GGA-PBEsol gives Sn$_5$SrTe$_6$ (space group C2/m) a lowest zone-center optical phonon frequency (negative if imaginary) of 36.79 cm⁻¹, a mean κ$_{lat}$ (T = 300 K) of 1.790 W/(m·K) and a Tr(κ$_L$)/3 at room temperature with zero isotopic mass variance of 1.799 W/(m·K).
GGA-PBEsol predicts that AgPdHf$_2$ (space group P4/mmm) (keeping the Lu$_2$PdAg lattice) has a lowest zone-center optical phonon frequency (negative if imaginary) of 39.07 cm⁻¹.